Computed values

MoOs2Al in No. 225 | DFT-PBEsol | min. optical phonon freq. at Γ (imag. as negative) 178.2 1/cm
K3HI2 in No. 123 | PBE+D3(BJ) | min. optical phonon freq. at Γ (imag. as negative) -83.61 1/cm
BaSc2HfO6 in No. 155 | PBE+U+D3(BJ)-ATM | min. optical phonon freq. at Γ (imag. as negative) -204.8 1/cm
Sn2SSe in P4/mmm, on the lattice of Cd2SSe | DFT-PBEsol | min. optical phonon freq. at Γ (imag. as negative) 42.41 1/cm
ordered Mg0.5Zn0.5Se in No. 156 | MACE-MPA-0 (machine-learned potential) | min. optical phonon freq. at Γ (imag. as negative) 41.13 1/cm
Ga4P3N in No. 38 | DFT (LDA) | min. optical phonon freq. at Γ (imag. as negative) 74.27 1/cm
beta-copper(I) chloride | revPBE | min. optical phonon freq. at Γ (imag. as negative) 37.94 1/cm
lithium phosphide in No. 191 | DFT (LDA) | min. optical phonon freq. at Γ (imag. as negative) 52.21 1/cm
scandium aluminate in No. 221 | rigid-ion Morse (force field) | min. optical phonon freq. at Γ (imag. as negative) -204.6 1/cm
TaS2, sheet | DFT-PBEsol | min. optical phonon freq. at Γ (imag. as negative) 227.5 1/cm
ilmenite CdTiO3 in R-3, -1% biaxial strain in the (0001) plane | DFT-PBEsol | min. optical phonon freq. at Γ (imag. as negative) 112.4 1/cm | average electronic part of the relative permittivity 5.748 | isotropically averaged refractive index n(λ → ∞) 2.397 | linear birefringence (e-ray index minus o-ray index) -0.134
MoSeTe, isolated sheet | MACE-MPA-0 (machine-learned potential) | min. optical phonon freq. at Γ (imag. as negative) 128.4 1/cm
WSSe, isolated sheet, ε_biax = +2% in plane | GFN1-xTB (tight binding) | min. optical phonon freq. at Γ (imag. as negative) 207.7 1/cm
ScGaMgO4 in R3m | SevenNet-0 (machine-learned potential) | min. optical phonon freq. at Γ (imag. as negative) 116.0 1/cm
Ta3Nb in Fm-3m | SevenNet-l3i5 (machine-learned potential) | min. optical phonon freq. at Γ (imag. as negative) 106.7 1/cm
ScSbSeTe2, sheet, +2% biaxial strain in its plane | SevenNet-0 (machine-learned potential) | min. optical phonon freq. at Γ (imag. as negative) 35.35 1/cm
Rh2S3 in R-3c, at 3 GPa | DFT-PBE | min. optical phonon freq. at Γ (imag. as negative) 161.3 1/cm
CsPbBrCl2 perovskite in No. 123 | DFT-PBEsol | min. optical phonon freq. at Γ (imag. as negative) -33.62 1/cm
Li3Bi2PS6 in No. 164 | SevenNet-l3i5 (machine-learned potential) | min. optical phonon freq. at Γ (imag. as negative) -257.7 1/cm
InGa3As4 in P-43m | DFT (r2SCAN) | min. optical phonon freq. at Γ (imag. as negative) 66.57 1/cm
tetragonal LaOBiS2, under uniaxial strain of +1.5% in the [110] direction, other dimensions fixed | PBE+D3(BJ) | min. optical phonon freq. at Γ (imag. as negative) -76.49 1/cm
MoSe2, sheet, -1.5% biaxial strain in its plane | DFT-PBEsol | min. optical phonon freq. at Γ (imag. as negative) 168.9 1/cm
aluminum nitride, isolated sheet | DFT-PBEsol | min. optical phonon freq. at Γ (imag. as negative) 413.3 1/cm
BAlAsSb in No. 160 | DFT-PBEsol | min. optical phonon freq. at Γ (imag. as negative) 74.93 1/cm
Sn2ZrTiO6 in P4/mmm, on the lattice of Pb2ZrTiO6 | DFT-PBEsol | min. optical phonon freq. at Γ (imag. as negative) -220.3 1/cm
tetragonal lead(II) oxide | rev-vdW-DF2 | min. optical phonon freq. at Γ (imag. as negative) 81.74 1/cm
zabuyelite (lithium carbonate) in No. 15, -2.25% equibiaxial strain in (100), other strain components zero | DFT-PBE | min. optical phonon freq. at Γ (imag. as negative) 95.17 1/cm | average electronic part of the relative permittivity 2.427 | isotropically averaged refractive index n(λ → ∞) 1.558; vs measured: unstrained Li2CO3 (monoclinic, C2/c): refractive index = 1.43 (at 589 nm, lower of two listed values)
V2Ni in No. 225, at a pressure of 3 GPa | DFT-PBE | min. optical phonon freq. at Γ (imag. as negative) 224.8 1/cm
ordered Hg0.5Zn0.5Te in No. 156, +1% uniaxial strain parallel to [0001] | DFT-PBE | min. optical phonon freq. at Γ (imag. as negative) 18.50 1/cm
molybdenum ditelluride, isolated sheet | DFT (LDA) | min. optical phonon freq. at Γ (imag. as negative) 118.1 1/cm
CaSi6N8 in Imm2 | PET-MAD-S 1.6 (machine-learned potential) | min. optical phonon freq. at Γ (imag. as negative) 73.61 1/cm
wurtzite cadmium selenide in No. 186 | PET-OMat-S (machine-learned potential) | min. optical phonon freq. at Γ (imag. as negative) 37.00 1/cm